According to r²SCAN, the orthorhombic Ta2SrBaO7(100) surface (#71) (top layer Ta2SrBaO7, then Ta2SrBaO7, from the bulk band edges) has a CBM depth below vacuum of 2.8 eV.

According to r²SCAN, a neutral Si vacancy in Ca2Ir2Si (C2/c) (Si-rich) has a defect formation energy without geometry optimisation of 4.75 eV and a Δμ_tot of 0.0 Bohr magnetons.

At the r²SCAN level, the point defect V_U (q = 0) in orthorhombic CrUB4 (#55) (U-rich growth conditions) shows a formation energy of 4.3 eV.

According to HSE, Ba on Hf's site next to interstitial H in monoclinic HfO2 (P21/c) has a (−1/−3) thermodynamic transition level above the valence band edge of 4.35 eV and a (−1/−3) thermodynamic transition level below the conduction band edge of 1.34 eV.

At the r2SCAN+rVV10 level, the (110) surface of KAlTe2 (I4/mcm) (ending in half a plane of K over Te, from the bulk band edges) shows a CBM depth below vacuum of 1.3 eV.

At the r²SCAN level, a (001)-oriented surface of orthorhombic strontium hafnate (SrHfO3) (#63) (top layer Sr2O2, then O, from the bulk band edges) shows a CBM depth below vacuum of -0.2 eV.

According to r²SCAN, the hexagonal Mg17Sr2(10-10) surface (#194) (top layer half a plane of Mg, then 2 Mg) has a workfunction of 3.5 eV.

At the r²SCAN level, cubic IrCoHfSc (#216) shows an E_f of -0.8 eV/atom.

According to HSE, the orthorhombic ZnHg2S3(100) surface (#36) (top layer HgS, then ZnS, from the bulk band edges) has an IP of 6.3 eV.

At the r2SCAN with HSE06 band edges level, copper-site dysprosium in monoclinic Cu2Ga2S3Se (No. 5) (optimal growth conditions for forming the defect) (remark: further charges may be stable) shows a formation energy at the VBM for charge state +2 of 0.83 eV, a formation energy at the VBM for charge state +1 of 2.21 eV and a formation energy at the VBM for charge state 0 of 3.50 eV.

At the r2SCAN with HSE06 band edges level, Al vacancy in Al2Ge2O7 (C2/c) (remark: further charges may be stable) shows an unpaired-spin count for q = +2 of 1, an unpaired-spin count for q = +1 of 2, an unpaired-spin count for q = -1 of 2, an unpaired-spin count for q = -2 of 1 and an unpaired-spin count for q = -3 of 0.00.

At the HSE level, the F_O-F_O complex in bromellite (beryllium oxide) (remark: F_O–F_O(-3) may not be converged; F_O–F_O(-4) may not be converged; the host may rearrange around F_O–F_O(-4)) shows a (−3/−4) thermodynamic transition level above the valence band edge of 8.66 eV and a (−3/−4) thermodynamic transition level below the conduction band edge of 0.92 eV.

According to HSE, the monoclinic MgH6S4O16(001) surface (#14) (top layer O, then H (out of HO2), 2 O (out of HO2), H (out of HO), O, half a plane of S, O (out of HO), O, H (out of HO2), 2 O (out of HO2) and Mg, from the bulk band edges) has an IP of 10.2 eV.

According to HSE, the H_i-Sr_Zr complex in monoclinic zirconium dioxide (#14) has a magnetic moment (q = -1) of 0 Bohr magnetons and a magnetic moment (q = -3) of 0 Bohr magnetons.

According to r²SCAN, the (001) surface of Rh5Al6 (Immm) (ending in Rh over RhAl2) has a surface energy of 1.8 J m-2.

According to r²SCAN, orthorhombic CoNbAs (#62) has a magnetization M of 0.3 μ_B/atom.

According to HSE, the Ti_Ga-Si_Ga complex in beta-gallium(III) oxide (#12) has a (+2/+1) thermodynamic transition level above the valence band edge of 3.24 eV and a (+2/+1) thermodynamic transition level below the conduction band edge of 0.95 eV.

According to r2SCAN with HSE06 band edges, the point defect V_Ba in Dion–Jacobson layered perovskite Ta3Ba2CsO10 has an unpaired-spin count for q = +1 of 1, an unpaired-spin count for q = 0 of 0.00 and an unpaired-spin count for q = -2 of 0.00.

According to r²SCAN, the (10-12) surface of TlScMo2O8 (P-3m1) (ending in O over O, from the bulk band edges) has an IP of 8.1 eV.

According to HSE, the point defect Fe_Sc in monoclinic ScTbRb2Te4 (#10) (remark: 4f levels left out) has a (0/−1) thermodynamic transition level above the valence band edge of 0.40 eV and a (0/−1) thermodynamic transition level below the conduction band edge of 1.32 eV.

At the r2SCAN+rVV10 level, rhombohedral Sn2CaP2 (#166) shows a distance between the nearest tin and phosphorus atoms of 2.69 angstrom and a distance between the nearest calcium and phosphorus atoms of 2.94 angstrom.

According to r²SCAN, the rhombohedral Ta2Li16ON8(10-14) surface (#148) (top layer Li2N, then Li) has a surface energy of 1.3 J m-2.

According to r²SCAN, the tetragonal NiGdSb2(100) surface (#129) (top layer NiGdSb2, then NiGdSb2) has a mean in-plane tensile surface stress of 1.2 N/m.

According to r2SCAN+U, a (110)-oriented surface of monoclinic nickel metaphosphate (NiP2O6) (#15) (top layer Ni, then half a plane of Ni and O) has a surface energy of 0.9 J m-2.

According to HSE, the F_i-Ga_Si complex in zinc-blende SiGe (ordered arrangement of the alloy atoms) (remark: Ga_Si–F_i(0) can rearrange into a lower defect; Ga_Si–F_i can rearrange into a lower defect; F_i(+1) can rearrange into a lower defect; F_i can rearrange into a lower defect) has a pairing energy (p-type limit, EF = Ev, positive = bound) of 0.43 eV.

At the r2SCAN with HSE06 band edges level, F on O's site in Ge3O4 (P42/mbc) (site 8g at 0.33 0.83 0.25, in the growth that favours it most) shows a formation energy at the VBM for charge state +1 of -0.63 eV, a formation energy at the VBM for charge state 0 of 1.63 eV and a formation energy at the VBM for charge state -1 of 3.26 eV.

According to r2SCAN with HSE06 band edges, the point defect H_i in cubic Rh2HgSe4 (#227) has a (+1/0) thermodynamic transition level above the valence band edge of 0.94 eV and a (+1/0) thermodynamic transition level below the conduction band edge of 0.01 eV.

At the r2SCAN with HSE06 band edges level, the point defect H_i in monoclinic Al2Ag2Se3S (#5) shows a zero-phonon energy for electron capture at a centre of charge 0 of 1.28 eV, a reorganization energy for electron capture by the q = 0 defect of 1.02 eV, a mean phonon energy ħω for electron capture at q = 0 of 30 meV and a classical barrier for nonradiative electron capture in the 0 charge state of 0.02 eV.

At the r2SCAN+rVV10 level, the triclinic FeS6F2(012) surface (#2) (top layer S, then F) shows a surface energy of 0.1 J m-2.

According to HSE, the tetragonal ScCaS2F(001) surface (#129) (top layer S, then Sc, from the bulk band edges) has a CBM depth below vacuum of 4.8 eV.

At the HSE level, the monoclinic RhZnF5(001) surface (#15) (top layer half a plane of Rh, then F, from the bulk band edges) shows an IP of 9.0 eV.

At the r2SCAN+rVV10 with HSE06 band edges level, the point defect V_Cu in monoclinic C6H5Cu2N5 (#14) (4e site (0.02, 0.07, 0.09), in equilibrium with the decomposition products of the host) shows a defect formation energy with EF halfway between the VBM and CBM of 1.21 eV.